Formula  Symmetry  Theory  Theoretical smallest direct gap [eV]
Li2UO4  #166  r²SCAN+U  2.78